We ran r2SCAN+D3(BJ)-ATM+SOC on Sn3S5Se in P31m (remark: doubtful) and found that its hole effective mass m_h* harmonically averaged over directions is 3.627 m_e. When tantalum replacing molybdenum in ZrMo2O8 in C2/c (site fraction 1/8) is calculated with DFT (r2SCAN), the total spin magnetic moment of the cell is 1 μB and the largest local spin magnetic moment μ_spin is 0.702 μB.